Simulation summary

## 4H-SiC, Si vacancy, 4H structure, h site of the Si sublattice, defect charge +2, 1 × 10^20 defects per cm³, scattering by free carriers omitted, mean over directions
r2SCAN + T-matrix and Boltzmann transport results
remark: this method missed its lab check on dopants that give free carriers; the defect's scattering is probably a little low; the change in the bonds probably reaches beyond the atoms calculated; a lower structure may have been missed; this charge state may not be the stable one; sensitive to a small gap between the defect's levels
phonon thermal conductivity at 200 K: 214 W m⁻¹ K⁻¹
phonon thermal conductivity at 400 K: 108 W m⁻¹ K⁻¹
phonon thermal conductivity at 600 K: 77.7 W m⁻¹ K⁻¹

## alpha-Ga2O3 [R-3c], vacancy on O's site, charge +2, no free-carrier scattering, 1e20 defects/cm³, averaged over directions
r2SCAN + T-matrix and Boltzmann transport results
remark: this method missed its lab check on dopants that give free carriers; the defect's scattering is probably a little low; the change in the bonds probably reaches beyond the atoms calculated; a lower structure may have been missed; this charge state may not be the stable one
phonon thermal conductivity at 200 K: 21.8 W m⁻¹ K⁻¹
phonon thermal conductivity at 400 K: 10.5 W m⁻¹ K⁻¹
phonon thermal conductivity at 600 K: 7.05 W m⁻¹ K⁻¹